We ran r2SCAN on near-interface V_O, SiO$_2$ on the polar faces of GaN (2.7 Å inside the a-SiO$_2$ layer, measured from interface 2 with the N-face (000$\bar{1}$) of GaN, site bonded to 2 Si atoms) (remark: one site in one model; shallow levels aren't counted) and found that its q (E$_{VBM}$ ≤ E$_F$ ≤ E$_{CBM}$, GaN) is 2 e. When an N dangling bond (backed by three Ga) with added H near the interface of Al2O3 on GaN(0001) (interface 2 (Al$_2$O$_3$ on N-polar GaN(000$\bar{1}$)), 1.2 Å into the GaN) is calculated with HISS (remark: one site in one model; shallow levels aren't counted; a lower structure may be missing), the q (E$_{VBM}$ ≤ E$_F$ ≤ E$_{CBM}$, GaN) is 0.00 e.